Calculated properties

| Crystal | Space group | Theory | Bulk modulus [GPa] |
|---|---|---|---|
| Hf2Al | No. 194 | DFT (PBEsol) | 119 |